Calculated properties

luzonite-type Ga3AlAs4, vanadium atom occupying a Ga lattice site, atomically ordered alloy
functional: r2SCAN
Bader charge of the V atom (defect charge 0): 1.24 e
Bader charge of the V atom (defect charge -1): 1.11 e